DFT results

formula; case; method; remark; initial-state zinc 1s core-electron binding energy minus its mean value in the film without defects [eV]; change in the atom's initial-state Zn 1s binding energy on introducing the defect [eV]
amorphous gallium-zinc oxide (1:1 Ga:Zn); "Zn atom (bonded to 5 O; 3.80 Å from the defect) at an O vacancy holding one H (charge -1; as H on metal; the missing O was bonded to 2 Ga and 1 Zn; nearest metals Ga at 1.8 Å, Ga at 1.8 Å, Zn at 2.4 Å, Zn at 3.0 Å and Zn at 3.3 Å)"; DFT (r2SCAN); "not checked against measurements; a learned potential made the glass; metals trap two of the electrons; without the cell's charged background, about 0.2 eV higher per unit of positive charge; with the core hole its sign may differ"; -0.48; 0.05
amorphous indium-zinc oxide (1:2 In:Zn); "Zn atom (bonded to 4 O; 3.60 Å from the defect) at interstitial H (charge -1; as H on metal; nearest metals Zn at 1.8 Å, In at 2.0 Å, In at 2.1 Å, Zn at 2.9 Å and Zn at 2.9 Å)"; DFT (r2SCAN); "not checked against measurements; a learned potential made the glass; usually not the lowest form at this charge; includes a lasting rearrangement of the glass; without the cell's charged background, about 0.2 eV higher per unit of positive charge; with the core hole its sign may differ"; -0.02; 0.02
amorphous indium-zinc oxide (1:1 In:Zn); "Zn atom (bonded to 4 O; 2.33 Å from the defect) at interstitial H (charge -1; as a hydroxyl; nearest metals In at 2.2 Å, Zn at 2.3 Å, Zn at 2.3 Å, Zn at 2.5 Å and Zn at 2.8 Å)"; DFT (r2SCAN); "not checked against measurements; a learned potential made the glass; it may ionize in a larger cell; metals trap two of the electrons, and in HSE06 such forms are almost never as stable as charge +1; without the cell's charged background, about 0.2 eV higher per unit of positive charge; with the core hole its sign may differ"; 0.31; -0.09
amorphous gallium-zinc oxide (1:5 Ga:Zn); "Zn atom (with a share of the trapped electrons; neighbours O at 2.01 and 2.04 Å; H at 1.77 Å; nearest metal Ga at 2.41 Å; 1.25 Å from the defect) at an O vacancy with one H 2.3 Å away (charge -1; as H on metal; the missing O was bonded to 1 Ga and 3 Zn; the metals nearest to the vacant site are Zn at 1.3 Å, Ga at 1.5 Å, Zn at 2.0 Å, Zn at 2.4 Å and Zn at 3.5 Å)"; DFT (r2SCAN); "not checked against measurements; a learned potential made the glass; metals trap two of the electrons, and in HSE06 such forms are almost never as stable as charge +1; without the cell's charged background, about 0.2 eV higher per unit of positive charge; with the core hole its sign may differ"; 1.15; 1.27
amorphous indium-zinc oxide (2:1 In:Zn); "Zn atom (bonded to 5 O; to 4 O without the defect; 2.62 Å from the defect) at interstitial H (charge -1; as a hydroxyl; nearest metals Zn at 2.5 Å, Zn at 2.6 Å, In at 2.7 Å, In at 2.8 Å and In at 2.9 Å)"; DFT (r2SCAN); "not checked against measurements; a learned potential made the glass; metals trap two of the electrons, and in HSE06 such forms are almost never as stable as charge +1; includes a lasting rearrangement of the glass; without the cell's charged background, about 0.2 eV higher per unit of positive charge; with the core hole its sign may differ"; -0.29; -0.44
amorphous indium-zinc oxide (1:3 In:Zn); "Zn atom (bonded to 5 O; 3.98 Å from the defect) at an O vacancy with one H 2.2 Å away (charge -1; as H on metal; the missing O was bonded to 1 In and 3 Zn; the metals nearest to the vacant site are Zn at 1.6 Å, In at 1.9 Å, Zn at 2.1 Å, Zn at 2.2 Å and Zn at 3.2 Å)"; DFT (r2SCAN); "not checked against measurements; a learned potential made the glass; the structure isn't a minimum in HSE06; it may ionize in a larger cell; metals trap two of the electrons, and in HSE06 such forms are almost never as stable as charge +1; without the cell's charged background, about 0.2 eV higher per unit of positive charge; with the core hole its sign may differ"; -0.09; -0.12
a-InGaZnO (In:Ga:Zn = 3:1:1); "Zn atom (bonded to 3 O; 3.36 Å from the defect) at an O vacancy holding one H (charge -1; as H on metal; the missing O was bonded to 2 In and 2 Zn; nearest metals Zn at 1.7 Å, In at 2.2 Å, Zn at 2.3 Å, In at 2.6 Å and Zn at 3.7 Å)"; DFT (r2SCAN); "not checked against measurements; a learned potential made the glass; it may ionize in a larger cell; metals trap two of the electrons, and in HSE06 such forms are almost never as stable as charge +1; without the cell's charged background, about 0.2 eV higher per unit of positive charge; with the core hole its sign may differ"; 0.32; -0.50
amorphous indium-zinc oxide (5:1 In:Zn); "Zn atom (bonded to 4 O; 2.36 Å from the defect) (the lower in shift of 2 such) at an O vacancy holding two H (charge +2; as one H on metal and a hydroxyl; the missing O was bonded to 3 In; nearest metals In at 2.0 Å, In at 2.1 Å, In at 2.3 Å, Zn at 3.4 Å and In at 3.6 Å)"; DFT (r2SCAN); "not checked against measurements; a learned potential made the glass; without the cell's charged background, about 0.2 eV higher per unit of positive charge; with the core hole its sign may differ"; -0.02; 0.24
a-InGaZnO (In:Ga:Zn = 1:3:6); "Zn atom (bonded to 4 O; 3.48 Å from the defect) at interstitial H (charge -1; as H on metal; nearest metals Zn at 1.6 Å, Zn at 1.7 Å, Zn at 2.9 Å, Zn at 3.1 Å and Zn at 3.2 Å)"; DFT (r2SCAN); "not checked against measurements; a learned potential made the glass; usually not the lowest form at this charge; includes a lasting rearrangement of the glass; without the cell's charged background, about 0.2 eV higher per unit of positive charge; with the core hole its sign may differ"; 0.12; 0.01
a-InGaZnO (In:Ga:Zn = 5:1:6); "Zn atom (bonded to 4 O; to 5 O without the defect; 2.25 Å from the defect) at interstitial H (charge -1; as a hydroxyl; nearest metals Zn at 2.2 Å, Zn at 2.4 Å, In at 2.5 Å, Zn at 2.7 Å and In at 2.7 Å)"; DFT (r2SCAN); "not checked against measurements; a learned potential made the glass; it may ionize in a larger cell; metals trap two of the electrons, and in HSE06 such forms are almost never as stable as charge +1; without the cell's charged background, about 0.2 eV higher per unit of positive charge; with the core hole its sign may differ"; 0.81; 0.74
amorphous gallium-zinc oxide (1:2 Ga:Zn); "Zn atom (bonded to 4 O; 4.00 Å from the defect) at an O vacancy holding two H (charge 0; as two H on metals; the missing O was bonded to 2 Ga and 1 Zn; nearest metals Zn at 1.7 Å, Ga at 2.3 Å, Ga at 2.3 Å, Zn at 3.4 Å and Ga at 3.4 Å)"; DFT (r2SCAN); "not checked against measurements; a learned potential made the glass; with the core hole its sign may differ"; -0.05; -0.03
a-InGaZnO (In:Ga:Zn = 1:1:2); "Zn atom (bonded to 5 O; 3.73 Å from the defect) at an O vacancy holding one H (charge -1; as H on metal; the missing O was bonded to 2 In and 2 Zn; nearest metals Zn at 1.7 Å, Zn at 2.0 Å, In at 2.1 Å, In at 2.1 Å and In at 3.1 Å)"; DFT (r2SCAN); "not checked against measurements; a learned potential made the glass; it may ionize in a larger cell; metals trap two of the electrons, and in HSE06 such forms are almost never as stable as charge +1; without the cell's charged background, about 0.2 eV higher per unit of positive charge; with the core hole its sign may differ"; -0.24; -0.33
amorphous gallium-zinc oxide (2:1 Ga:Zn); "Zn atom (bonded to 4 O; 2.54 Å from the defect) at interstitial H (charge +1; as a hydroxyl; nearest metals Ga at 2.4 Å, Zn at 2.5 Å, Zn at 2.6 Å, Ga at 2.7 Å and Ga at 3.0 Å)"; DFT (r2SCAN); "not checked against measurements; a learned potential made the glass; includes a lasting rearrangement of the glass; without the cell's charged background, about 0.2 eV higher per unit of positive charge; with the core hole its sign may differ"; 0.08; 0.42
amorphous Ga-Zn oxide (Ga:Zn = 5:1); "Zn atom (bonded to 4 O; 3.52 Å from the defect) at an O vacancy with one H 2.1 Å away (charge -1; as H on metal; the missing O was bonded to 3 Ga; the metals nearest to the vacant site are Ga at 1.5 Å, Ga at 1.7 Å, Ga at 2.5 Å, Ga at 3.5 Å and Zn at 3.5 Å)"; DFT (r2SCAN); "not checked against measurements; a learned potential made the glass; metals trap two of the electrons; without the cell's charged background, about 0.2 eV higher per unit of positive charge; with the core hole its sign may differ"; 0.03; -0.24
amorphous In-Zn oxide (In:Zn = 1:5); "Zn atom (bonded to 4 O; to 5 O without the defect; 2.26 Å from the defect) at an O vacancy (charge +2; the missing O was bonded to 4 Zn; nearest metals Zn at 1.9 Å, Zn at 1.9 Å, Zn at 2.1 Å, Zn at 2.3 Å and Zn at 3.4 Å)"; DFT (r2SCAN); "not checked against measurements; a learned potential made the glass; includes a lasting rearrangement of the glass; without the cell's charged background, about 0.2 eV higher per unit of positive charge; with the core hole its sign may differ"; 0.63; 0.73
low-density a-InGaZnO4 (ρ = 4.75 g/cm³); "Zn atom (bonded to 4 O; 3.65 Å from the defect) at an O vacancy (charge +2; the missing O was bonded to 3 In and 1 Ga; nearest metals In at 2.0 Å, In at 2.2 Å, Ga at 2.4 Å, In at 2.8 Å and Zn at 3.6 Å)"; DFT (r2SCAN); "not checked against measurements; a learned potential made the glass; includes a lasting rearrangement of the glass; without the cell's charged background, about 0.2 eV higher per unit of positive charge; with the core hole its sign may differ"; 0.29; -0.01